DFT results

We ran DFT (r2SCAN) on Cd5Te6Zn in P31m (ε_biax = +1% in the (0001) plane) and found that its energy difference ΔE with respect to the unstrained lattice is 1.291 meV per atom and its mean in-plane stress σ∥ (positive = tensile) is 0.733 GPa.
We ran LAK on CsSe6W2 in Fd-3m (remark: doubtful) and found that its density of states N(E) averaged over approximately EF ± 0.4 eV is 0.535 states/eV per atom.